Simulation summary

cotunnite-type CaCl2 [Pnma] by PET-MAD-S 1.6 (machine-learned potential) -> E_form -2.70 eV/atom [expt.: CaCl2 (hydrophilite, Pnnm): formation enthalpy -795.8 kJ/mol (298.15 K)]
Al2InScN4 [R-3m, No. 166], -1.2% isotropic strain within the (0001) plane by DFT (LDA) -> calculated bandgap 1.35 eV
SnScTe [P4/nmm, No. 129] by DFT-r2SCAN -> E_form -0.87 eV/atom
Mo2CaSrO8 [I-4, No. 82] by r2SCAN-L -> calculated bandgap 3.55 eV
Pt4Ag [R-3m] by EAM (force field) -> lowest ω_opt(Γ) (< 0 if imaginary) 38.85 1/cm
Al3Ga2As5 [Cm, No. 8], -2.4% [100] uniaxial strain, lateral dimensions fixed by HSE03 -> calculated smallest valence-to-conduction band gap at the same k-point 2.009 eV, strain energy 6.290 meV per atom, uniaxial stress σ (positive in tension) -3.698 GPa
ZnHg3La4 [P4/mmm, No. 123], at a pressure of 8 GPa by MS-PBEl -> D(E) averaged from about 0.2 eV below to about 0.2 eV above E_F 0.868 states/eV per atom
SrB2S4 [Cccm] by DFT-PBEsol -> Debye temperature from elastic constants 373.9 K